With r2SCAN+rVV10, we obtain for C4O2N10 (No. 19) a formation energy from the elements of 0.53 eV/atom.